Compound	Method	Result
film of cubic NbRh₃(110) on cubic La₂O₃(110)	r²SCAN+rVV10	shortest film–substrate distance 1.92 Å; interface dipole 2.62 eV
P21/c Pd7Se2(001) on P-43m Cu3TaSe4(100)	r²SCAN+rVV10	shortest film–substrate distance 2.41 Å; interface dipole -0.317 eV
film of cubic PrHg(110) on cubic BAs(110)	r²SCAN+rVV10	shortest film–substrate distance 2.56 Å; interface dipole -1.76 eV
film of cubic HfC(100) on cubic CuI(110)	r²SCAN+rVV10	shortest film–substrate distance 1.91 Å; interface dipole -0.712 eV
Pnma Cr3C2(001) on P63mc CdSe(10-10)	r²SCAN+rVV10	shortest film–substrate distance 2.45 Å; interface dipole -0.0593 eV
film of cubic VTc(110) on cubic Ca₂Nb₂O₇(110)	r²SCAN+rVV10	shortest film–substrate distance 1.83 Å; interface dipole 1.07 eV
Pm-3m MgAu(110) on R-3m YOF(0001)	r²SCAN+rVV10	shortest film–substrate distance 2.08 Å; interface dipole 1.31 eV
film of orthorhombic FeAl₆(100) on tetragonal Ba₂SnO₄(001)	r²SCAN+rVV10	shortest film–substrate distance 1.87 Å; interface dipole 3.32 eV
film of cubic Ag(100) on monoclinic CuNbO₃(110)	r²SCAN+rVV10	shortest film–substrate distance 2.43 Å; interface dipole -0.279 eV
film of cubic GaAs(100) on SiO₂(001) [I4̄2d]	r²SCAN+rVV10	shortest film–substrate distance 1.85 Å
film of cubic CoSi₂(111) on tetragonal Li₂CN₂(101)	r²SCAN+rVV10	shortest film–substrate distance 1.89 Å; interface dipole 2.28 eV
film of cubic Ta(100) on cubic Xe(100)	r²SCAN+rVV10	shortest film–substrate distance 3.91 Å; interface dipole 0.689 eV
I4/mcm Mo5Si3(101) on Pna21 CdP2(010)	r²SCAN+rVV10	shortest film–substrate distance 2.32 Å; interface dipole 0.792 eV
Fm-3m Pt(100) on P4/mbm KAlF4(001)	r²SCAN+rVV10	shortest film–substrate distance 3.24 Å; interface dipole 0.709 eV
film of TiSi₂(010) [Cmcm] on cubic MgAl₂O₄(100)	r²SCAN+rVV10	shortest film–substrate distance 1.90 Å
film of cubic TiN(100) on cubic ZnS(110)	r²SCAN+rVV10	shortest film–substrate distance 2.64 Å; interface dipole -1.19 eV